Computed values

GaAl2Sb3 (P3m1), P3m1 order with 17% unlike pairs by r2SCAN meta-GGA → total-energy difference E − E(ordered P63mc) -0.896 meV atom⁻¹
carbon tetrabromide (I-42m), at 1 GPa by HISS+SOC → computed min. direct gap 4.645 eV
AuSn2Te3 (Immm) by r2SCAN meta-GGA → volume per atom 28.6 Å3/atom
Lu2Mo2C3 (C2/m) by MGGAC → average DOS within approximately ±0.2 eV of the Fermi level 0.299 states/eV per atom
AlGa4NAs4 (R3m) by DFT (PBEsol) → volume per atom 20.1 Å3/atom
Mg4Pt2GaSn (P-6m2), +1% uniaxial strain along [1-100], other dimensions held by HSE06 hybrid DFT → computed bandgap 0.00 eV
Cs2CeI6 (P-3m1) by SG4 → hole effective mass mh* harmonically averaged over directions 0.958 m_e, isotropic shear modulus μ (Hill approximation) 3.12 GPa, isotropic Young's modulus in the Voigt–Reuss–Hill (VRH) scheme 8.19 GPa, C11 17.19 GPa, C12 5.67 GPa
ZrNb2Ti3Ge2Si (Amm2), +1.2% biaxial strain in the (010) plane by PET-OMat-S (machine-learned potential) → energy relative to the unstrained structure 3.956 meV atom⁻¹, average in-plane normal stress (+ tensile, − compressive) 2.978 GPa